First-principles data

HSE06 run on wurtzite aluminum nitride (space group P63mc), (Ge_Al + Zn_Al) complex, charge +1, spin 1/2, about C1 symmetry, nucleus: Ge with 4 N at 1.83 to 1.88 Å, part of the defect, 3.76 Å from the atom with the most spin finished: ⁷³Ge NQCC (eQV_zz/h) = 13.4 MHz, EFG asymmetry parameter η = 0.84, net spin within the atom's Voronoi cell = -0.001 electrons
rev-vdW-DF2 run on H in place of one Ir atom 0.6 Å below the Si-terminated IrSi(011) surface, axes b < a < c, H sits at the side of the vacancy, whose formation is included (remark: metastable, as the impurity lies lower away from the site) finished: height h of H above the top atoms of the bare surface = -0.57 Å, off-center displacement of H = 1.14 Å, nearest-neighbor H–Ir distance = 1.66 Å, nearest-neighbor H–Si distance = 1.98 Å, Bader charge on H = -0.15 e, maximal displacement magnitude among host atoms = 0.60 Å
B3LYP-D4/C-PCM run on second transition state in the aqueous cleavage of the Si-N bond of SiF3-NHSiH3 (a cluster model of silicon nitride) by acid hydrolysis with H3O⁺, 4 further explicit waters, etchant at 1 mol/L, associative path; at this point: 2 H transfers finished: silicon–nitrogen separation along the bond to the leaving group = 1.784 Å, magnitude of the imaginary vibrational frequency = 956 cm⁻¹
PBEsol run on tetragonal (P42/nmc) Hf0.5Zr0.5O2 with Sc on 12.5% of the cation sites and W on 6.25% of the cation sites, stress-free, one quasi-random Hf13Zr13Sc4W2O64 cell (remark: not checked against measurements; the tetragonal cell is distorted, and is tetragonal only on average) finished: mean electronic dielectric constant = 5.37
PBEsol on HSE06 geometries run on o-hafnia (space group Pca21), (C_O + Ti_Hf) complex, charge +1, spin 1/2, on the O site with 3 Hf at a mean 2.10 Å, about C1 symmetry, nucleus: O with 3 Hf at 2.12 to 2.22 Å and 1 Ti at 2.19 Å, 2.91 Å from the atom with the most spin (remark: this charge is never the stable one; the electron may be partly the host's own) finished: ¹⁷O A_iso = -6.61 MHz, ¹⁷O dipolar hyperfine coupling T (A∥ = a_iso + 2T) = -2.36 MHz, oxygen-17 quadrupole coupling constant (QCC) = -1.55 MHz, net spin within the atom's Voronoi cell = 0.018 electrons
r2SCAN+rVV10 on r2SCAN geometries run on an extra Ag atom in hydrogenated amorphous silicon carbonitride (SiCN:H) with 21% H, charge 0, mean over cells' lowest sites (remark: not checked against measurements; the glass is a bond-switching model; charge or spin leaves the guest in some cells; the guest binds to a flaw of the glass in some cells; the glass settled further in some cells) finished: formation energy in the Ag-rich limit (bulk Ag reference) = 1.31 eV, E_sol (ref. free Ag atom) = -1.86 eV
optB86b-vdW on r2SCAN geometries run on hexagonal C2SiTi3 (space group P6_3/mmc), Ti-site K, energetically preferred site among the inequivalent ones (remark: not checked against measurements) finished: dissolution energy of K with elemental bulk K and Ti as reference states = 6.13 eV
rev-vdW-DF2 run on an adlayer of C2H4 on Rh(100), 1.16 nm² cell finished: work function at an adsorbate density of 6.0 nm⁻² = 4.23 eV, adsorbate Bader charge, averaged over the adlayer, at 6.0 adsorbates/nm² = -0.19 e, work function at an adsorbate density of 6.9 nm⁻² = 4.25 eV, adsorbate Bader charge, averaged over the adlayer, at 6.9 adsorbates/nm² = -0.19 e